DFT results

osmium aluminum silicide Os₄AlSi₃ in #123 | PBEsol | formation energy -0.42 eV per atom
scandium tungsten nitride ScW₂N₄ in #164, no spin | r2SCAN | crystal density 9.83 g/cm³ | atomization energy per atom 6.34 eV per atom | total density of states (TDOS) at E_F 0.212 per eV per atom
rubidium hafnium fluoride RbHfF₅ in #2 | PBE0 | computed band gap E_g 9.64 eV
Be₂SiO₄ in #122, temperature: 300 | Boltzmann equation in PET-MAD, on a structure that the potential relaxed and DFT didn't | relative weight of the Wigner coherence term in κ_lat at room temperature (BTE with an ML interatomic potential) 0.91 % | fractional four-phonon scattering rate Γ_4/Γ_tot of heat-carrying phonons at room temperature from the Boltzmann transport equation (BTE) using an ML interatomic potential 1.8 % | phonon mean free path at 50% cumulative lattice thermal conductivity at room temperature (BTE, machine-learning potential) 128.2 nm | a-axis lattice thermal conductivity at room temperature (BTE, machine-learned potential) 89.90 W/(m·K) | lattice thermal conductivity along the b axis at room temperature from the Boltzmann transport equation with a machine-learning potential 89.90 W/(m·K) | c-axis phonon thermal conductivity κ_ph at room temperature (Boltzmann transport equation, MLFF) 88.75 W/(m·K)
palladium hydride PdH in #55 | r2SCAN | elastic shear modulus 27 GPa | tensile modulus 77 GPa
Sn₂InAuZn₂Te₈ in #81, temperature: 300 | r²SCAN+rVV10 | κ_L along c at room temperature (r2SCAN-BTE) 0.78 W/(m·K)
karrooite (Ti₂MgO₅) | r2SCAN | static ε_r 23.4 [measured: static permittivity = 16 (pseudobrookite type, ceramic, 293 K, at 1 MHz)]
tantalum cobalt silicide TaCoSi in #216, temperature: 300 | Boltzmann equation in r²SCAN | mean phonon thermal conductivity at room temperature calculated with the r2SCAN functional 33.3 W/(m·K) | smallest principal value of the lattice thermal conductivity tensor at room temperature from the Boltzmann transport equation with r²SCAN 33.31 W/(m·K) | ratio of maximum to minimum directional lattice thermal conductivity at room temperature from the Boltzmann transport equation with the r2SCAN functional 1.00 | mean ratio of phonon line width to phonon frequency at room temperature (DFT-BTE, r2SCAN) 0.37 % | Wigner coherence term as a fraction of the total lattice thermal conductivity at room temperature (r2SCAN, Boltzmann transport) 0.14 %
rubidium zinc tin antimonide Rb₂Zn₃Sn₂Sb₆ in #217, temperature: 600, bands: hse06, carriers: holes, doping: 19 | r²SCAN's bands fitted to HSE06's (with spin-orbit coupling) | HSE06+SOC band gap of the bands used 0.86 eV
Ag2HgGeSeS3 in Cm, (010) surface | r2SCAN | γ_surf 0.34 J m⁻²
MoO3 in I23 | r²SCAN+U | B_0 42 GPa
paraelectric TaLiO₃, gap: G0W0 | the Bethe-Salpeter equation (on r²SCAN's bands) | E_b^BSE (lowest singlet exciton) 0.475 eV | energy separation from S_1 to the first bright excitonic state 111 meV | energy of the first non-dark singlet exciton relative to the lowest singlet 111 meV | total oscillator strength of the first bright excitonic transition 0.77 per nm³ | lowest bright exciton oscillator strength for optimally polarised light 1.2 per nm³ | singlet–triplet energy gap ΔE_ST 65.0 meV
scandium tin telluride Sc₂SnTe in #166, spin-orbit: if heavy | the Boltzmann equation for a metal (r²SCAN, scaled by Ziman's formula, with PBEsol's spin-orbit correction) | electrical resistivity due to phonon scattering at 77 K in the Ziman approximation, using r2SCAN with any correction for spin-orbit interaction 3.58 μΩ-cm
BeGeN₂(101) surface in #115 | r²SCAN+rVV10 (remark: may be polar) | γ_surf 3.41 J m⁻²
thallium radium oxide TlRaO₃ in #140 | r2SCAN | B_0 88 GPa
titanium rhenium carbide TiReC₂ in #194 | PBEsol | V/N 9.8 Å³ per atom